DFT results

| Crystal | Space group | System | Method | Formation energy [eV per atom] |
|---|---|---|---|---|
| Ba3AlS4I | Ima2, no. 46 | - | r2SCAN+rVV10 | -2.06 |
| Li4LaTe3 (lithium lanthanum telluride) | R-3m, no. 166 | - | DFT-PBE | -1.15 |
| BaBe2Se3 (barium beryllium selenide) | Cmcm, no. 63 | - | DFT (r2SCAN) | -1.38 |
| CsCl-type FeBe | - | no spin | DFT (r2SCAN) | 0.28 |
| Ni5O6 (nickel oxide) | P4/mmm, no. 123 | - | DFT (r2SCAN) | -1.00 |
| Y2SnSe5 (yttrium tin selenide) | Pbam, no. 55 | - | r2SCAN+rVV10 | -1.51 |
| Tl3NbS4 (thallium niobium sulfide) | I-43m, no. 217 | - | r2SCANh | -0.81 |
| AcCl2F | P63/mmc, no. 194 | - | DFT (r2SCAN) | -3.42 |
| AgCuS (silver copper sulfide) | Pnma, no. 62 | - | DFT-PBEsol | -0.11 |
| Ga2HfCl6 (gallium hafnium chloride) | Fm-3m, no. 225 | - | r2SCAN+rVV10 | -1.55 |
| BaGa2H2 (barium gallium hydride) | P-3m1, no. 164 | - | r2SCAN+rVV10 | -0.57 |
| ThTc2Ru2B4 (thorium technetium ruthenium boride) | P-4, no. 81 | - | DFT (r2SCAN) | -0.51 |